Calculated properties

[PBEsol] LiO2 (lithium superoxide) (Pbca), (001) facet, 3.7 Å film: surface energy = 0.31 J/m2
[PBEsol] N4 Nb2 Ta1 V1 (P3m1), (11-20) facet, 4.3 Å film: surface energy = 3.24 J/m2
[LDA] Al4 Cu1 (R-3m), (10-11) facet, 9.7 Å film (remark: doubtful: it includes the strain energy of another functional's geometry): surface energy = 1.07 J/m2
[MACE-MPA-0 (machine-learned potential)] Au2 Pd1 Sn4 (C2/m), (110) facet, 7.8 Å film: surface energy = 0.53 J/m2
[HSE06] Ag5 In2 Sn2 (P-1), (001) facet, 11.2 Å film (remark: doubtful: it includes the strain energy of another functional's geometry): surface energy = 0.63 J/m2
[vdW-DF2] Cd4 Hg1 S3 Se2 (R3m), (010) facet, 4.2 Å film (remark: doubtful: it includes the strain energy of another functional's geometry): surface energy = 0.37 J/m2
[PBEsol] Tl2Pd3Se4 (Fmmm), (110) surface, 10.8 Å film: surface energy = 0.62 J/m2
[N12] Hf5 Te4 (I4/m), (110) facet, 15.0 Å film (remark: doubtful: it includes the strain energy of another functional's geometry): surface energy = 0.57 J/m2
[HISS] Al1 In1 Se2 (P-1), (100) facet, 14.8 Å film (remark: doubtful: it includes the strain energy of another functional's geometry): surface energy = 0.48 J/m2
[PBEsol] Cl4 Cs2 F2 Mn1 (I4/mmm), (100) facet, 13.8 Å film: surface energy = 0.10 J/m2
[optB86b-vdW] Cu2 Mg1 Se2 (R-3m), (11-20) facet, 7.8 Å film (remark: doubtful: it includes the strain energy of another functional's geometry): surface energy = 0.63 J/m2
[HSE06] Cs1 I2 Li1 (P4/nmm), (001) facet, 10.5 Å film: surface energy = 0.06 J/m2